Simulation summary

Calculations on Co(CH4N2S)2(SCN)2 (P-1) with r2SCAN+rVV10 and HSE06 yield a highest polar LO phonon frequency of 3553 cm^-1.

Calculations on Y2ZnMnO6 (P21/c) with r2SCAN+U and HSE06 yield a highest polar LO phonon frequency of 693 cm^-1.

With r2SCAN+U and HSE06, we obtain for Na3VF6 (P21/c) a highest polar LO phonon frequency of 611 cm^-1.

With r2SCAN+U and HSE06, we obtain for Ce(HCO2)3 (R3m) a highest polar LO phonon frequency of 3028 cm^-1.

With DFT (r2SCAN), we obtain for B2 Ca2 Mg1 O6 (C2/m) a highest polar LO phonon frequency of 1440 cm^-1.

Calculations on Br2 Cr1 (C2/m) with r2SCAN+U+rVV10 and HSE06 yield a highest polar LO phonon frequency of 292 cm^-1.

With r2SCAN and r2SCAN+rVV10, we obtain for As2 F12 Pd1 (P-1) a highest polar LO phonon frequency of 783 cm^-1.

With r2SCAN and r2SCAN+rVV10, we obtain for Ag2PtF6 (R-3) a highest polar LO phonon frequency of 604 cm^-1.

With DFT (r2SCAN), we obtain for yavapaiite-type BaGe(PO4)2 (C2/m) a highest polar LO phonon frequency of 1221 cm^-1.

Calculations on MnC2O4·2H2O (C2/c) with r2SCAN+U+rVV10 and HSE06 yield a highest polar LO phonon frequency of 3577 cm^-1.

With DFT (r2SCAN), we obtain for Na1 O3 Rb1 Ti1 (C2/c) a highest polar LO phonon frequency of 863 cm^-1.

Calculations on Cs4In2S5 (P-1) with r2SCAN and r2SCAN+rVV10 yield a highest polar LO phonon frequency of 360 cm^-1.

Calculations on α-B6O with DFT (r2SCAN) yield a highest polar LO phonon frequency of 1113 cm^-1.

With DFT (r2SCAN), we obtain for O8 Si1 Zr3 (I-42m) a highest polar LO phonon frequency of 926 cm^-1.

Calculations on FeV2Se4 (Cm) with r2SCAN+U and HSE06 yield a highest polar LO phonon frequency of 284 cm^-1.

Calculations on Cs7 F15 Ni4 (P2_1/c) with r2SCAN+U and HSE06 yield a highest polar LO phonon frequency of 469 cm^-1.

Calculations on CuPdO2 (Pmna) with r2SCAN and HSE06 yield a highest polar LO phonon frequency of 659 cm^-1.

Calculations on ordered AgAlTe1.5S0.5 (C2) with r2SCAN and r2SCAN+rVV10 yield a highest polar LO phonon frequency of 434 cm^-1.

With DFT (r2SCAN), we obtain for MgSc2HfS6 (R3) a highest polar LO phonon frequency of 396 cm^-1.

With r2SCAN and r2SCAN+rVV10, we obtain for Si1 Te1 (Cmc2_1) a highest polar LO phonon frequency of 510 cm^-1.

With DFT (r2SCAN), we obtain for C1 O7 Si1 Y2 (P-1) a highest polar LO phonon frequency of 1548 cm^-1.

Calculations on Ruddlesden–Popper Li2SrTa2O7 (Cmcm) with DFT (r2SCAN) yield a highest polar LO phonon frequency of 921 cm^-1.

Calculations on B1 F5 V1 (C2/c) with r2SCAN+U and HSE06 (remark: has imaginary modes) yield a highest polar LO phonon frequency of 1153 cm^-1.

Calculations on K2 Mo1 O4 (C2/m) with DFT (r2SCAN) yield a highest polar LO phonon frequency of 912 cm^-1.

Calculations on Ga4 O8 Sn1 (C2/m) with DFT (r2SCAN) yield a highest polar LO phonon frequency of 772 cm^-1.

With r2SCAN and HSE06, we obtain for Ag2 Al1 Cu1 O4 (P2/m) a highest polar LO phonon frequency of 644 cm^-1.

Calculations on ordered BaSe1.5S0.5 (P1) with r2SCAN and r2SCAN+rVV10 yield a highest polar LO phonon frequency of 358 cm^-1.

With r2SCAN+U and HSE06, we obtain for Fe1 Mg1 O8 Se2 (I-4m2) a highest polar LO phonon frequency of 965 cm^-1.

Calculations on Ti2O(PO4)2 (P-1) with DFT (r2SCAN) yield a highest polar LO phonon frequency of 1229 cm^-1.

Calculations on NH4FePO4·H2O (Pc) with r2SCAN+U+rVV10 and HSE06 yield a highest polar LO phonon frequency of 3568 cm^-1.

Calculations on Ni1 O12 P4 Zn1 (C2/c) with r2SCAN+U and HSE06 yield a highest polar LO phonon frequency of 1372 cm^-1.

With r2SCAN and r2SCAN+rVV10, we obtain for K2Sn2S5 (C2/c) a highest polar LO phonon frequency of 364 cm^-1.